Crystal & Case & Method & Remark & Thermochemical threshold E$_{th}$(0 K) [eV] \\
\hline
gas-phase electron-impact dissociative ionization RhHCl2 + e⁻ → H⁺ + RhCl2 + 2e⁻ & - & ωB97M-V//ωB97X-D3(BJ) & not checked against measurements; a ground state's spin is unsure & 15.69 \\
gas-phase electron-impact dissociative ionization MoO$_2$HCl + e⁻ → Mo(O)HCl⁺ (rearranged) + O + 2e⁻ & - & CCSD(T)//ωB97X-D3(BJ) & not checked against measurements; a large triples correction & 15.08 \\
the gas-phase ion-pair formation e⁻ + GeCl2(NHMe2) → GeCl2⁻ + HNMe2⁺ + e⁻ & - & PBE0-D3(BJ)//ωB97X-D3(BJ) & not checked against measurements & 7.73 \\
gas-phase dissociative electron attachment e⁻ + InMe(OMe)2 → In(OMe)2 + CH3⁻ & - & PBE0-D3(BJ)//ωB97X-D3(BJ) & not checked against measurements & 2.55 \\
the gas-phase dissociative electron attachment e⁻ + IrO2(OH)2 → IrO(OH)2 + O⁻ & - & PBE0-D3(BJ)//ωB97X-D3(BJ) & not checked against measurements & 1.77 \\
gas-phase dissociative ionization e⁻ + SeHEt → SeEt + H⁺ + 2 e⁻ & - & PBE0-D3(BJ)//ωB97X-D3(BJ) & not checked against measurements & 16.76 \\
electron-impact dissociative attachment of PHCl$_2$ gas forming PHCl and Cl⁻ & - & CCSD(T)//ωB97X-D3(BJ) & not checked against measurements & -0.25 \\
electron-impact dissociative attachment of CrO$_2$Cl$_2$ gas forming CrOCl$_2$ and O⁻ & - & B2GP-PLYP-D3(BJ)//ωB97X-D3(BJ) & not checked against measurements; the double hybrid and the other functionals disagree; spin-contaminated & 4.60 \\
gas-phase dissociative electron attachment e⁻ + BH3(py) → BH2(py)⁻ + H & py: pyridine & PBE0-D3(BJ)//ωB97X-D3(BJ) & not checked against measurements & 2.46 \\
gas-phase dissociative electron attachment e⁻ + BCl2(OSiMe3) → BCl2⁻ + OSiMe3 & - & PBE0-D3(BJ)//ωB97X-D3(BJ) & not checked against measurements & 5.13 \\
gas-phase EI fragmentation RhF$_2$(NH$_2$) + e⁻ → [RhF(NH$_2$)]⁺ + F + 2e⁻ & - & CCSD(T)//ωB97X-D3(BJ) & not checked against measurements; a ground state's spin is unsure & 12.60 \\
gas-phase dissociative electron attachment e⁻ + ZnH(hmds) → ZnH⁻ + hmds & hmds: bis(trimethylsilyl)amido & PBE0-D3(BJ)//ωB97X-D3(BJ) & not checked against measurements & 3.11 \\